{"formula": "β-phase Ga2O3 (010) facet with a hydroxyl layer of 5.8 terminally bound and 5.8 bridge-bonded OH per nm²", "case": "surface Ga atom (bonded to 5 O, and to Br of the adsorbate; 1.7 Å below the adsorbate-free surface's top heavy atom) beside reacted HBr (split into Br (on Ga) and H (on O)), coverage 0.73 per nm²", "xc": "HSE06 ΔSCF on r2SCAN+rVV10 geometries", "remark": "its lab check passed, but had no case like this; other products may be lower", "ΔEB(Ga 2p3/2) relative to the substrate line [eV]": 0.00}